We ran r2SCAN on MgAl$_{2}$SiO$_{6}$ (space group Cmcm) and found that its heat of formation is -3.18 eV atom⁻¹.